Computed values

## MgO (Fm-3m), Ca on Mg's site, neutral, 1e20 defects/cm³
HSE06 (partly with r2SCAN force constants) + T-matrix and Boltzmann transport results
remark: the same calculation in r2SCAN missed its lab check
mean inverse phonon lifetime at 2 THz from defect-induced force-constant changes alone: 0.083 ns⁻¹
mean inverse phonon lifetime at 3 THz from defect-induced force-constant changes alone: 0.43 ns⁻¹
mean inverse phonon lifetime at 4 THz from defect-induced force-constant changes alone: 1.5 ns⁻¹
mean inverse phonon lifetime at 6 THz from defect-induced force-constant changes alone: 8.7 ns⁻¹
mean inverse phonon lifetime at 8 THz from defect-induced force-constant changes alone: 41 ns⁻¹
mean inverse phonon lifetime at 12 THz from defect-induced force-constant changes alone: 130 ns⁻¹

## layer of adsorbed NH3 on N-terminated ε-TaN(10-11), surface cell area 1.12 nm²
RPBE//rev-vdW-DF2 results
remark: not checked against measurements
average adsorption energy per adsorbate at a coverage of 0.9 nm⁻² (negative if bound): -1.22 eV
average adsorption energy per adsorbate at a coverage of 3.6 nm⁻² (negative if bound): -1.04 eV
average adsorption energy per adsorbate at a coverage of 4.5 nm⁻² (negative if bound): -0.77 eV
average adsorption energy per adsorbate at a coverage of 5.4 nm⁻² (negative if bound): -0.56 eV

## dried amorphous SiO2 surface exposing strained silicon atoms and bearing 1.4 free OH groups per square nanometer, band of the bend of OH bonded to Si (mixed with the Si-O stretch of OH bonded to Si; one mode per cell) at the reacting site before the step O-H* + SiMe3(NMe2) → O-SiMe3* + HNMe2, cell area 1.5 nm²
rev-vdW-DF2 results
remark: not checked against measurements; one small patch, and a learned potential made the glass
IR intensity per cell with the field normal to the surface: 57 km/mol

## zinc-blende SiC, B_{i}
r2SCAN with HSE06 band edges results
remark: a lower state may be missing; an unsure finite-size correction
(2+/3+) charge transition level above the VBM: 1.39 eV
(2+/3+) charge transition level below the CBM: 0.84 eV

## aqueous conversion of [RuF(OH)2(H2O)3]⁺ (octahedral, triplet) to [RuOF(H2O)4]⁺ (octahedral, triplet), mass-balanced with liquid-phase water
LC-ωPBE-D3(BJ)/SMD//B3LYP-D4 with no outer waters results
remark: not checked against measurements
standard free energy change ΔG° at 25 °C: 0.8 kJ/mol

## amorphous In-Ga oxide (In:Ga = 3:1), In atom (with a share of the trapped electrons; neighbours O at 2.11, 2.16 and 2.19 Å; nearest metal In at 2.77 Å; 4.14 Å from the defect) at interstitial H (charge -1; as a hydroxyl; nearest metals In at 2.4 Å, In at 2.5 Å, In at 2.6 Å, Ga at 2.9 Å and In at 2.9 Å)
LAK on r2SCAN geometries results
remark: such values missed their lab check, which had only other elements; a learned potential made the glass; it may ionize in a larger cell; metals trap two of the electrons, and in HSE06 such forms are almost never as stable as charge +1
nuclear quadrupole interaction constant C_Q(¹¹⁵In): -484 MHz
asymmetry parameter of the nuclear quadrupole interaction: 0.18

## gas-phase dissociative ionization e⁻ + GaH3(NMe3) → GaH2(NMe3) + H⁺ + 2 e⁻
CCSD(T)//ωB97X-D3(BJ) results
remark: not checked against measurements
thermochemical onset at 0 K: 17.19 eV

## a-InGaZnO4 model prepared by cooling at 270 K/ps, O atom (neighbours Ga at 1.86 Å (which has 4 O), Ga at 1.93 Å (3 O), Zn at 2.06 Å (5 O), In at 2.51 Å (5 O); 2.58 Å from the defect) at an O vacancy holding one H (charge +1; as H on metal; the missing O was bonded to 2 In, 1 Ga and 1 Zn; nearest metals Ga at 1.8 Å, Zn at 2.2 Å, In at 2.6 Å, In at 2.8 Å and Ga at 3.3 Å)
r²SCAN results
remark: not checked against measurements; a learned potential made the glass; without the cell's charged background, about 0.2 eV higher per unit of positive charge; with the core hole its sign may differ
initial-state O 1s binding energy relative to the average for oxygen in the defect-free film: 0.42 eV
initial-state O 1s core-level shift (CLS) from the same atom's binding energy in the pristine structure: 0.99 eV

## Ge(100) (2×1) dimer surface, one OH and one H per dimer, OH on the same-side atom of successive dimers, reaction O-H* + BCl3 → O-BCl2* + HCl (first ligand exchange), 1.28 nm² surface cell
RPBE//r2SCAN+rVV10 results
remark: not checked against measurements
adsorption energy prior to reaction, negative for binding: -0.25 eV
reaction energy from separated reactants to separated products: -0.26 eV
reaction energy to the adsorbed product state, referenced to the separated reactants, before desorption: 0.08 eV
E_des of the gaseous product: -0.34 eV

## YPb3 (No. 221), DFT-r2SCAN optimised crystal structure
r²SCAN results
G/A (ballistic) across (001): 0.757 ×10¹⁵ S/m²
G/A (ballistic) across (110): 0.733 ×10¹⁵ S/m²
G/A (ballistic) across (111): 0.733 ×10¹⁵ S/m²

## isolated Mo atom on free-standing monolayer 1H-MoS2 stretched biaxially by 6%, with two closest-spaced S vacancies on opposite faces, at the highest point of the minimum-energy path through the sheet
r2SCAN+rVV10 results
vertical distance from the sheet midplane: 0.00 angstrom
Bader charge of Mo: 0.20 e
atomic moment of molybdenum by Hirshfeld analysis: 0.33 μB
total magnetic moment: 2 μB
smallest Mo···Mo distance: 2.37 angstrom
sheet distortion energy (E_dist): 0.57 eV

## initially unpassivated copper (110) surface with sulfur adsorbed to an areal density of 2.8 atoms/nm², removal of one surface atom as Cu(g), 0.72 nm² surface cell
rev-vdW-DF2//r2SCAN+rVV10 results
remark: not checked against measurements; an upper bound
minimum removal energy over the sites sampled, any ligands coming from the surface: 3.92 eV

## non-crystalline HfO2 with 6.7 surface OH groups per square nanometer, reaction C3H9OSi* + H2O → C3H10OSi + OH* at a full inhibitor layer of hexamethyldisilazane (bound by SiMe3(NHSiMe3) + H* → SiC3H9* + SiC3H11N; 2.5 per nm²), lateral cell area 1.19 nm², under 10 Pa of gas
transition-state theory on rev-vdW-DF2//r2SCAN+rVV10 results
remark: r2SCAN+rVV10 missed its lab check on layers' densities and losses; one patch of a glass that a learned potential made
Arrhenius Ea of the reaction from the adsorbed state at 250 °C: 0.88 eV
decadic logarithm of the rate coefficient in s⁻¹ for reaction out of the adsorbed state at 250 °C: 3.9
log10 kr (reverse reaction, kr in s⁻¹) at 250 °C: 9.1
Arrhenius activation energy for desorption of the gaseous product at 250 °C: 0.51 eV
decadic logarithm of the rate constant for release of the gaseous product from the surface in s⁻¹ at 250 °C: 12.3
log10 of the reactive sticking coefficient at 250 °C: -5.4

## non-crystalline Ta2O5 with 4.7 surface OH groups per square nanometer, bis(ethylcyclopentadienyl)ruthenium adsorbed on a full inhibitor layer of acetic acid (bound by AcOH + OH* → C2H3O2* + H2O; 3.9 per nm²), lateral cell area 1.27 nm², under 10 Pa of gas
transition-state theory on HSE06-D3(BJ)//r2SCAN+rVV10 results
remark: not checked against measurements; one patch of a glass that a learned potential made; the slab has a lower form; with estimated vibrations
base-10 logarithm of the equilibrium fractional coverage of the intact adsorbate at 250 °C, without reactions: -6.4

## interstitially incorporated Ru in amorphous W36Si14N50, inserted into the largest voids, then relaxed, average over sites
PBEsol on r2SCAN geometries results
remark: the same calculation in r2SCAN missed its lab check; a learned potential made the glass; the glass settled further at some sites; single hops understate the barrier to diffusion
lowest barrier for a single hop: 1.03 eV
solution energy at the saddle point of the lowest-barrier hop, relative to bulk Ru: 1.71 eV

## conversion of Si(OH)3(OCH2CH3) and HF to CH3CH2OH and SiF(OH)3 in an aqueous medium, 1 M undissociated species in pure water, implicit solvent only
r2SCAN-D4/SMD//B3LYP-D4 results
remark: checked against only a few measurements; the continuum hydrates HF too weakly
free-energy change ΔG from reactants to products at 25 °C: -46.6 kJ/mol

## orthorhombic YPdAl, r2SCAN-relaxed structure, b < a < c
HSE06 + Boltzmann transport with a constant mean free path results
remark: the same calculation in r2SCAN missed its lab check; a component's sign depends on the scattering that is assumed
295 K ordinary Hall coeff. (low field, B along a, − for electrons, + for holes): -2.21 ×10⁻¹⁰ m³/C
weak-field ordinary Hall coefficient at 295 K with the magnetic field along the b axis: -6.65 ×10⁻¹⁰ m³/C
low-field ordinary Hall coefficient RH at 295 K for B ∥ c: 4.08 ×10⁻¹⁰ m³/C
ordinary ⟨RH⟩ (295 K, B → 0, orientation average): -1.59 ×10⁻¹⁰ m³/C

## clean Ru(0001), I atom (bonded to H, and to Ru of the surface) of intact adsorbed HI, 0.99 nm⁻² coverage
PBEsol ΔSCF on r2SCAN+rVV10 geometries results
remark: its lab check passed, but had no case like this; at best metastable, as a reacted form is lower
I 3d5/2 XPS peak position on a Fermi-referenced binding-energy scale calibrated with one measured line: 620.63 eV

## wurtzite AlN (No. 186), (Va_{N}–H_{i}) defect complex, charge +1, spin 1/2, about C1 symmetry, nucleus: Al with 3 N at 1.85 to 1.89 Å, with the most spin
PBEsol on HSE06 geometries results
remark: this charge is never the stable one; the isotropic part lacks core polarization
isotropic hyperfine parameter a for ²⁷Al: 243 MHz
axial hyperfine coupling constant b of ²⁷Al with A∥ = a + 2b: 21.3 MHz

## RhAl (No. 221), suspended (110)-oriented film, 2.95 nm in thickness,, thickness of 14 atomic planes
PBEsol + non-self-consistent spin-orbit coupling on rescaled r2SCAN geometries results
N(EF): 0.263 states/(eV atom)

## CoSi2 (Fm-3m), W on Co's site, rich limits set by the pure elements or spontaneous vacancies, ignoring other compounds
r²SCAN results
remark: not checked against measurements
dissolution energy of W from bulk W (Co-rich): 3.24 eV
dissolution energy of W from bulk W (Si-rich): 2.01 eV

## Sc:ZrO2 in the antipolar Pbca phase, 6.25 cation% Sc, with compensating V_O on 1.56% of O sites, epitaxially strained to the (111) plane of the polar phase at -3% biaxial strain, in its own lowest-energy orientation, single Zr30Sc2O63 SQS
r²SCAN results
remark: not checked against measurements
smallest of the three pseudocubic lattice parameters: 5.004 angstrom
intermediate pseudocubic lattice parameter: 5.054 angstrom
long-axis lattice parameter of the pseudocubic cell: 5.203 angstrom

## vacant O site in amorphous In–Zn oxide (In:Zn = 1:2), averaged over O sites with 2 In + 3 Zn neighbours
r²SCAN results
remark: a learned potential made the glass; not checked against measurements
energy offset from the mean O site, q = +2: -0.28 eV

## aqueous [Ti(H2NSO3)(OH)3(H2O)2], distorted octahedral, singlet, ligand bound by 1 amide N; ligand, in any protonation state: sulfamate
ωB97M-V/SMD//B3LYP-D4 with no outer waters results
HOMO energy level (E_HOMO): -10.546 eV
LUMO energy level (E_LUMO, potentially a diffuse state): 0.367 eV
continuum solvation energy: -203.7 kJ/mol
molecular electric dipole moment: 18.12 D